| Crystal | Space group | Method | Remark | Result |
|---|---|---|---|---|
| Ca₂Pd₃ | Immm | r2SCAN meta-GGA | - | E_f -0.69 eV per atom |
| TiNb₃C₄ | Cmmm | r²SCAN, for the best-conducting or the mean polarisation | above a zero of ε1 at 1.80 eV that is too damped to count | energy of the lowest-lying plasmon mode for the most conducting or the mean polarization 23.44 eV |